harmonic transition-state theory on r2SCAN+rVV10//rev-vdW-DF2 predicts that the decomposition of surface-bound AlHI₂ to surface-bound AlI₂ and hydrogen adatom on Mo(110) (remark: the same calculation in rev-vdW-DF2 missed its lab check on barriers; a bond is so stretched that an adsorbate may be little more than its pieces; no saddle, as the path falls straight to the products; a reactant or product has no intact minimum; further bonds break past the saddle) has a log10 of the forward rate constant in s⁻¹ (200 °C) of 11.4, a log10 of the forward rate constant in s⁻¹ (300 °C) of 11.7 and a log10 of the forward rate constant in s⁻¹ (400 °C) of 11.9.

harmonic transition-state theory on optB88-vdW//rev-vdW-DF2 gives the reaction between adsorbed cyclopentadienyl and an adsorbed oxygen atom on nickel (111) giving cyclo[CCHCHCHCH] and OH (both adsorbed) (remark: the same calculation in rev-vdW-DF2 missed its lab check on barriers) a log10 of the forward rate constant in s⁻¹ (200 °C, per site at unit coverages) of -2.4, a log10 of the forward rate constant in s⁻¹ (300 °C, per site at unit coverages) of 0.3, a log10 of the forward rate constant in s⁻¹ (400 °C, per site at unit coverages) of 2.2 and a log10 of the backward rate constant in s⁻¹ (300 °C, per site at unit coverages) of 7.8.

harmonic transition-state theory on r2SCAN+rVV10//rev-vdW-DF2 gives the surface reaction cyclo[C(CCH₂)CCHCHCH](ads) → cyclo[C(CCH)CCHCHCH](ads) + H(ads) on NiAl(110) with mixed Al/Ni termination (remark: the same calculation in rev-vdW-DF2 missed its lab check on barriers) a log10 of the forward rate constant in s⁻¹ (200 °C) of 3.8, a log10 of the forward rate constant in s⁻¹ (300 °C) of 5.5, a log10 of the forward rate constant in s⁻¹ (400 °C) of 6.7 and a log10 of the backward rate constant in s⁻¹ (300 °C, per site at unit coverages) of 5.3.

harmonic transition-state theory on rev-vdW-DF2 gives the reaction SiH3SiH2* → SiH3* + SiH2* on Ru(10-15) (remark: this method missed its lab check on barriers; an adsorbate has partly split; a lower path, on which other bonds change too, may exist) a log10 of the forward rate constant in s⁻¹ (200 °C) of 9.6, a log10 of the forward rate constant in s⁻¹ (300 °C) of 10.2 and a log10 of the forward rate constant in s⁻¹ (400 °C) of 10.6.

harmonic transition-state theory on optB88-vdW//rev-vdW-DF2 predicts that the carbon-depositing step CCHC* → CHC* + C* on the (111) face of iridium (remark: the same calculation in rev-vdW-DF2 missed its lab check on barriers) has a log10 of the forward rate constant in s⁻¹ (200 °C) of 1.5, a log10 of the forward rate constant in s⁻¹ (300 °C) of 3.7, a log10 of the forward rate constant in s⁻¹ (400 °C) of 5.2 and a log10 of the backward rate constant in s⁻¹ (300 °C, per site at unit coverages) of 3.7.

harmonic transition-state theory on RPBE//rev-vdW-DF2 gives the reaction Ti(N(CH3)2)* + H* → Ti* + HN(CH3)2* on Al-terminated γ-TiAl(110) (remark: the saddle is only one stage's, and another may be higher; DFT didn't follow the whole path) a log10 of the forward rate constant in s⁻¹ (200 °C, per site at unit coverages) of -0.6, a log10 of the forward rate constant in s⁻¹ (300 °C, per site at unit coverages) of 1.9, a log10 of the forward rate constant in s⁻¹ (400 °C, per site at unit coverages) of 3.6 and a log10 of the backward rate constant in s⁻¹ (300 °C, per site at unit coverages) of 9.1.

harmonic transition-state theory on RPBE//rev-vdW-DF2 gives the surface step CH₃I(ads) → CH₃(ads) + I(ads) on CsCl-structured RuSi(110) with mixed Ru/Si termination a log10 of the forward rate constant in s⁻¹ (200 °C) of 1.8, a log10 of the forward rate constant in s⁻¹ (300 °C) of 3.7, a log10 of the forward rate constant in s⁻¹ (400 °C) of 5.0, a log10 of the backward rate constant in s⁻¹ (300 °C, per site at unit coverages) of -2.2 and a log10 of the reaction probability per collision from the gas (300 °C) of -10.8.

harmonic transition-state theory on RPBE//rev-vdW-DF2 predicts that the splitting of CCCCC* into CCC* and C2* on the Mo₃Si(110) surface with silicon as the outermost layer (remark: the barrier may be far too high, as the path may not begin at the reactant's lowest pose) has a log10 of the forward rate constant in s⁻¹ (200 °C) of -2.2, a log10 of the forward rate constant in s⁻¹ (300 °C) of 0.5, a log10 of the forward rate constant in s⁻¹ (400 °C) of 2.5 and a log10 of the backward rate constant in s⁻¹ (300 °C, per site at unit coverages) of 4.7.

harmonic transition-state theory on r2SCAN+rVV10//rev-vdW-DF2 gives the splitting of SiHN(CH₃)₂* into N(CH₃)₂* and SiH* on the CoSi₂(111) surface with silicon as the outermost layer (remark: the same calculation in rev-vdW-DF2 missed its lab check on barriers) a log10 of the forward rate constant in s⁻¹ (200 °C) of 8.6, a log10 of the forward rate constant in s⁻¹ (300 °C) of 9.4, a log10 of the forward rate constant in s⁻¹ (400 °C) of 10.0 and a log10 of the backward rate constant in s⁻¹ (300 °C, per site at unit coverages) of 7.6.

harmonic transition-state theory on RPBE//rev-vdW-DF2 gives the W(CH₂)_ads → W_ads + CH₂_ads step on Si-terminated WSi₂(112) with the tetragonal structure a log10 of the forward rate constant in s⁻¹ (200 °C) of -2.0, a log10 of the forward rate constant in s⁻¹ (300 °C) of 0.6 and a log10 of the forward rate constant in s⁻¹ (400 °C) of 2.5.

harmonic transition-state theory on optB88-vdW//rev-vdW-DF2 predicts that *SiHF → *SiF + *H on the Si/Ti-terminated Ti₅Si₃(0001) facet (remark: the same calculation in rev-vdW-DF2 missed its lab check on barriers; the program warned about an electronic state; the barrier may be too low, as DFT didn't follow the whole path) has a log10 of the forward rate constant in s⁻¹ (200 °C) of 5.0, a log10 of the forward rate constant in s⁻¹ (300 °C) of 6.4, a log10 of the forward rate constant in s⁻¹ (400 °C) of 7.3 and a log10 of the backward rate constant in s⁻¹ (300 °C, per site at unit coverages) of 1.0.

harmonic transition-state theory on RPBE//rev-vdW-DF2 predicts that the reaction CHNH* → CH* + NH* on Si-terminated tetragonal MoSi2(112) has a log10 of the forward rate constant in s⁻¹ (200 °C) of 4.9, a log10 of the forward rate constant in s⁻¹ (300 °C) of 6.3 and a log10 of the forward rate constant in s⁻¹ (400 °C) of 7.3.

harmonic transition-state theory on RPBE//rev-vdW-DF2 predicts that the reaction Si(CH3)3(N(C(CH3)(NCH(CH3)2))(CH(CH3)2))* → iPr-amd* + Si(CH3)3* on Co(0001) (iPr-amd: N,N'-diisopropylacetamidinate) (remark: the reactant is unbound in this method, so this means little) has a log10 of the forward rate constant in s⁻¹ (200 °C) of -21.1, a log10 of the forward rate constant in s⁻¹ (300 °C) of -15.6 and a log10 of the forward rate constant in s⁻¹ (400 °C) of -11.7.

harmonic transition-state theory on r2SCAN+rVV10//rev-vdW-DF2 predicts that the decomposition of surface-bound WCl₆ to surface-bound WCl₅ and chlorine adatom on W(110) (remark: the same calculation in rev-vdW-DF2 missed its lab check on barriers; it probably has a faster way to split) has a log10 of the forward rate constant in s⁻¹ (200 °C) of 11.4, a log10 of the forward rate constant in s⁻¹ (300 °C) of 11.7, a log10 of the forward rate constant in s⁻¹ (400 °C) of 11.8, a log10 of the backward rate constant in s⁻¹ (300 °C, per site at unit coverages) of -23.5 and a log10 of the reaction probability per collision from the gas (300 °C) of 0.0.

harmonic transition-state theory on RPBE//rev-vdW-DF2 predicts that the reaction Al(N(CH3)2)2(acac)* → Al(N(CH3)2)(acac)* + N(CH3)2* on Al-terminated RuAl(100) (acac: acetylacetonate) (remark: the program warned about an electronic state) has a log10 of the forward rate constant in s⁻¹ (200 °C) of 7.1, a log10 of the forward rate constant in s⁻¹ (300 °C) of 7.9, a log10 of the forward rate constant in s⁻¹ (400 °C) of 8.5, a log10 of the backward rate constant in s⁻¹ (300 °C, per site at unit coverages) of 7.7 and a log10 of the reaction probability per collision from the gas (300 °C) of -4.2.

harmonic transition-state theory on r2SCAN+rVV10//rev-vdW-DF2 gives *CH₃NH₂ → *CH₃NH + *H on the Co/Si-terminated CoSi(100) facet (remark: the same calculation in rev-vdW-DF2 missed its lab check on barriers; the slab's lower magnetic state isn't used) a log10 of the forward rate constant in s⁻¹ (200 °C) of 1.6, a log10 of the forward rate constant in s⁻¹ (300 °C) of 3.5, a log10 of the forward rate constant in s⁻¹ (400 °C) of 4.9, a log10 of the backward rate constant in s⁻¹ (300 °C, per site at unit coverages) of 3.3 and a log10 of the reaction probability per collision from the gas (300 °C) of -0.3.

harmonic transition-state theory on r2SCAN+rVV10//rev-vdW-DF2 gives the reaction Al(C2H5)I2* → Al(C2H5)I* + I* on Al-terminated Al3Ta(110) (remark: the same calculation in rev-vdW-DF2 missed its lab check on barriers) a log10 of the forward rate constant in s⁻¹ (200 °C) of 8.9, a log10 of the forward rate constant in s⁻¹ (300 °C) of 9.6, a log10 of the forward rate constant in s⁻¹ (400 °C) of 10.0, a log10 of the backward rate constant in s⁻¹ (300 °C, per site at unit coverages) of 11.5 and a log10 of the reaction probability per collision from the gas (300 °C) of 0.0.

harmonic transition-state theory on optB88-vdW//rev-vdW-DF2 predicts that the reaction AlH(CH2CHCH2)* → Al(CH2CHCH2)* + H* on Al/Co-terminated CoAl(110) (remark: the same calculation in rev-vdW-DF2 missed its lab check on barriers) has a log10 of the forward rate constant in s⁻¹ (200 °C) of 12.8, a log10 of the forward rate constant in s⁻¹ (300 °C) of 12.9, a log10 of the forward rate constant in s⁻¹ (400 °C) of 13.0 and a log10 of the backward rate constant in s⁻¹ (300 °C, per site at unit coverages) of 8.7.

harmonic transition-state theory on rev-vdW-DF2 gives surface decomposition of SiCl₂CH₃* to SiClCH₃* + Cl* on the Si termination of TiSi₂(111) in the C54 phase (remark: this method missed its lab check on barriers) a log10 of the forward rate constant in s⁻¹ (200 °C) of 11.2, a log10 of the forward rate constant in s⁻¹ (300 °C) of 11.5, a log10 of the forward rate constant in s⁻¹ (400 °C) of 11.6 and a log10 of the backward rate constant in s⁻¹ (300 °C, per site at unit coverages) of 11.7.

harmonic transition-state theory on RPBE//rev-vdW-DF2 predicts that splitting of chemisorbed SiClCH₃ into adsorbed SiCH₃ and a chlorine adatom on Si-terminated TaSi₂(101̄2) has a log10 of the forward rate constant in s⁻¹ (200 °C) of 7.2, a log10 of the forward rate constant in s⁻¹ (300 °C) of 8.2, a log10 of the forward rate constant in s⁻¹ (400 °C) of 8.8 and a log10 of the backward rate constant in s⁻¹ (300 °C, per site at unit coverages) of 3.9.

harmonic transition-state theory on RPBE//rev-vdW-DF2 predicts that CH₃NH₂* → CH₃NH* + H* on the Sc/Si-terminated ScSi(010) surface (lattice constants c < a < b) (remark: the program warned about an electronic state) has a log10 of the forward rate constant in s⁻¹ (200 °C) of 1.7, a log10 of the forward rate constant in s⁻¹ (300 °C) of 3.5 and a log10 of the forward rate constant in s⁻¹ (400 °C) of 4.8.

harmonic transition-state theory on r2SCAN+rVV10//rev-vdW-DF2 predicts that splitting of Ti(HCl)(NH₂)* into Ti(NH₂)* + HCl* on the mixed nitrogen/titanium-terminated TiN(100) surface (remark: the same calculation in rev-vdW-DF2 missed its lab check on barriers; freeing the products takes more than this barrier; a reactant or product has no intact minimum) has a log10 of the forward rate constant in s⁻¹ (200 °C) of 7.4, a log10 of the forward rate constant in s⁻¹ (300 °C) of 8.4 and a log10 of the forward rate constant in s⁻¹ (400 °C) of 9.1.

harmonic transition-state theory on RPBE//rev-vdW-DF2 predicts that SiH₃I(ads) → SiH₂I(ads) + H(ads) on Si-terminated PtSi(011) (axes b < a < c) (remark: the reactant is unbound in this method, so this means little) has a log10 of the forward rate constant in s⁻¹ (200 °C) of 9.2, a log10 of the forward rate constant in s⁻¹ (300 °C) of 9.7 and a log10 of the forward rate constant in s⁻¹ (400 °C) of 10.0.

harmonic transition-state theory on rev-vdW-DF2 predicts that the carbon-depositing step CH₃CH₂C(C)(O)CHCHC* → CH₃CH₂C(O)CHCHC* + C* on the (211) face of rhodium (remark: this method missed its lab check on barriers) has a log10 of the forward rate constant in s⁻¹ (200 °C) of 4.9, a log10 of the forward rate constant in s⁻¹ (300 °C) of 6.4, a log10 of the forward rate constant in s⁻¹ (400 °C) of 7.4 and a log10 of the backward rate constant in s⁻¹ (300 °C, per site at unit coverages) of 1.4.